Simulation summary

Task: estimate the r2SCAN+rVV10 result for Mg$_2$Ag$_6$Ga [P4$_2$/mnm].
Answer: elastic shear modulus 25 GPa and elastic modulus 70 GPa

Task: estimate the HSE06+D3 result for InAsS$_3$ [Cmc2$_1$].
Answer: calculated band gap E$_g$ 1.39 eV

Q: What does r²SCAN give for phenakite-type lithium orthomolybdate?
A: The elastic shear modulus is 18 GPa and the elastic modulus is 48 GPa.

Task: estimate the HSE result for Ba3In2(AsO4)4 [P21/c].
Answer: formation enthalpy -1.96 eV atom⁻¹

Q: What does the study of a defect (r2SCAN, against HSE06's band edges) give for a substitutional cobalt impurity at the silicon site in beta-triboron silicide?
A: The mid-gap defect formation energy in the most favourable chemical-potential limit is 2.79 eV.

Task: estimate the r2SCAN, harmonic result for Na2ZnS2 [Ibam].
Answer: softest optical mode frequency at the Γ point (r2SCAN, negative for an unstable mode) 78 1/cm, r2SCAN maximum zone-center phonon frequency without the nonanalytic correction 320 1/cm, lowest r2SCAN vibrational frequency among modes that double the unit cell (negative for an imaginary mode) 47 1/cm, r2SCAN imaginary soft-mode frequency (most negative value, 0 if none) 0 1/cm, phonon cutoff frequency from r2SCAN 335 1/cm and average phonon frequency ⟨ω⟩ calculated with r2SCAN 172 1/cm

Task: estimate the the study of doping limits (r2SCAN, against HSE06's band edges) result for SrNb$_2$O$_4$ [Pbcm].
Answer: E$_C$ − E$_F$ at the n-type doping limit 0.36 eV and E$_{pin}$(p-type) − E$_{VBM}$ -1.84 eV

Q: What does r2SCAN+rVV10 give for the (411) RhAu$_8$ surface [I4/mmm]?
A: The vacuum work function is 5.24 eV.